Computed values

According to HSE12, the (110) surface of KAuC2 (P4/mmm) (6.0 Å film) has a calculated band gap of 3.63 eV.
At the HSE12 level, a (101̄1) thin film of Rb₂HfCl₆ (thickness ≈ 12 Å, indexed as {111} in the underlying cubic cell, K substituted for the outermost Rb) (remark: doubtful: the cells may differ in a second way, such as a distortion that only some of them made, so their differences needn't come from the stated change) shows a calculated band gap of 6.13 eV.
According to HSE, tetragonal YAuCuSi₂ (I4̄m2) has a calculated band gap of 0.00 eV.
According to GGA-PBEsol, the (010) surface of YbH2O2Cl (P21/m) (5.3 Å film) has a calculated band gap of 0.00 eV.
At the HSE12s level, cubic IrRh₃(111) surface (Pm3̄m) (t_film = 4.4 Å) shows a calculated band gap of 0.00 eV.
At the rVV10 level, a 2D form of hexagonal VSe₂ (P6̄m2) (4-layer slab) shows a calculated band gap of 0.00 eV.
According to HSEsol, tetragonal MoAlSb(100) surface (I4mm) (t_film = 8.6 Å) has a calculated band gap of 0.00 eV.
At the HISS level, monoclinic SrSn₅Te₆ (C2/m) shows a calculated band gap of 0.84 eV.
According to optB88-vdW, CaCuBi (F-43m) has a calculated band gap of 0.00 eV.
At the HSE level, monoclinic Ti₄TaAl₅(110) surface (P2/m) (t_film = 7.7 Å) shows a calculated band gap of 0.00 eV.
According to HSE, a (112̄0) thin film of Hf₄InC₂Sb (ca. 8 Å thick, in the ordered crystal's own setting, outermost Sb sites occupied by Bi) has a calculated band gap of 0.00 eV.
At the HSE level, orthorhombic TiSi(100) surface (Cmmm) (t_film = 12.6 Å) shows a calculated band gap of 0.00 eV. When bulk TiSi (Pnma) is measured, the band gap is 0 eV (metallic, no gap).